First-principles data

With EAM (force field), we obtain for Co₆CuAg in Pmm2 a cell volume per atom of 12.1 Å^3/atom.

Calculations on Tl₃In₂I₅ in C2/m with PBEsol yield a cell volume per atom of 40.2 Å^3/atom.

With HSE06, we obtain for LaAgSe2O8 in P-3m1 a cell volume per atom of 16.8 Å^3/atom.

With PBEsol, we obtain for ordered Zn₀.₅Cd₀.₅GeAs₂ in P1 a cell volume per atom of 23.7 Å^3/atom.

With PBEsol, we obtain for V₃GeO₈ in Immm a cell volume per atom of 9.7 Å^3/atom.

With PBEsol, we obtain for TaNbSn in I4mm a cell volume per atom of 18.7 Å^3/atom.

With PBEsol, we obtain for V3W in Immm (remark: doubtful: it relaxed to a cell whose proportions differ from the given one's by over 8%) a cell volume per atom of 13.6 Å^3/atom.

Calculations on Y₄PdCu₂Zn in R3̄m with r2SCAN yield a cell volume per atom of 21.4 Å^3/atom.